DFT results

We ran r²SCAN on tetragonal BaO2 (I4/mmm) and found that its cohesive energy is 4.66 eV/atom.
We ran r²SCAN on C15 HfCo2 (Fd-3m) and found that its cohesive energy is 5.55 eV/atom.
When M-type hexaferrite Fe12BaO19 is calculated with r2SCAN+rVV10, the cohesive energy is 5.44 eV/atom.
We ran r²SCAN on trirutile CoSb2O6 and found that its cohesive energy is 4.50 eV/atom.
When SnHf2C MAX phase is calculated with r2SCAN+rVV10, the cohesive energy is 7.01 eV/atom.
When alpha-Ta5Si3 (I4/mcm) (on the r2SCAN structure) is calculated with RPA, the cohesive energy is 7.32 eV/atom.
We ran r²SCAN on Heusler SnZrPd2 and found that its cohesive energy is 5.02 eV/atom.
We ran r²SCAN on wolframite-type WFeO4 and found that its cohesive energy is 6.04 eV/atom.
When double perovskite WMgBa2O6 is calculated with r2SCAN+rVV10, the cohesive energy is 6.26 eV/atom.
We ran r²SCAN on the cerium ruthenium silicide CeRu2Si2 (I4/mmm) and found that its cohesive energy is 6.13 eV/atom.
We ran r2SCAN+rVV10 on calcite-type VBO3 and found that its cohesive energy is 6.64 eV/atom.
We ran r2SCAN+rVV10 on alpha-CsCl and found that its cohesive energy is 3.39 eV/atom. Experiment gives it a cohesive energy of 649 kJ/mol (enthalpy of atomization).
We ran r²SCAN on cubic PbCsCl3 and found that its cohesive energy is 3.23 eV/atom.
We ran RPA on the manganese bromide MnBr2 (P-3m1) (on the r2SCAN+U+rVV10 structure) and found that its cohesive energy is 2.91 eV/atom. Experimentally, it has a cohesive energy of 209.4 kcal/mol (experimental atomization energy per formula unit).
We ran r2SCAN+rVV10 on CoBr2 (P-3m1) and found that its cohesive energy is 3.28 eV/atom. In experiments on it, the cohesive energy is 3.1 eV per atom.
When cubic BAs is calculated with r²SCAN, the cohesive energy is 4.63 eV/atom.
When α-USi2 is calculated with r2SCAN+rVV10, the cohesive energy is 5.61 eV/atom.
When GdCd4O10B3 (Cm) is calculated with r2SCAN+rVV10, the cohesive energy is 5.43 eV/atom.
When the cesium copper iodide Cs3Cu2I5 (Pnma) is calculated with r²SCAN, the cohesive energy is 2.78 eV/atom.
We ran r²SCAN on γ-Ni31Si12 and found that its cohesive energy is 5.11 eV/atom.
We ran r2SCAN+rVV10 on monoclinic HfO2 (P2_1/c) and found that its cohesive energy is 7.99 eV/atom. As measured, HfO2 (P21/c) has a cohesive energy of 7.81 eV per atom (monoclinic, atomization enthalpy at 298 K, thermochemical cycle).
We ran r²SCAN on the Lu-Sn compound Lu5Sn3 (P6_3/mcm) and found that its cohesive energy is 4.67 eV/atom.
When MgCr2O4 (Fd-3m) is calculated with r²SCAN, the cohesive energy is 5.50 eV/atom.
We ran r2SCAN+rVV10 on A15 Cr3Si and found that its cohesive energy is 4.20 eV/atom.
We ran diffusion Monte Carlo on the aluminum iodide AlI3 (P2_1/c) (on the r2SCAN+rVV10 structure) and found that its cohesive energy is 2.71 eV/atom. In the lab, it shows a cohesive energy of 209 kcal/mol, or 2.27 eV per atom (298 K).
We ran r²SCAN on Ti2SnC MAX phase (P63/mmc) and found that its cohesive energy is 5.84 eV/atom.
We ran diffusion Monte Carlo on 1T-SnSe2 (P-3m1) (on the r2SCAN+rVV10 structure) and found that its cohesive energy is 3.31 eV/atom. In experiments on it, the cohesive energy is 3.03 eV per atom (heats of formation).
When chalcanthite (CuSO4·5H2O) is calculated with r2SCAN+rVV10, the cohesive energy is 3.82 eV/atom.
When the barium gadolinium indium selenide Ba2GdInSe5 (Cmc2_1) is calculated with r2SCAN+rVV10, the cohesive energy is 4.69 eV/atom.
We ran r2SCAN+rVV10 on magnetoplumbite-type Fe12SrO19 and found that its cohesive energy is 5.43 eV/atom.
We ran r2SCAN+rVV10 on Ti4Ni2O (Fd-3m) and found that its cohesive energy is 5.79 eV/atom.
We ran r²SCAN on langbeinite Tl2Cd2S3O12 and found that its cohesive energy is 4.08 eV/atom.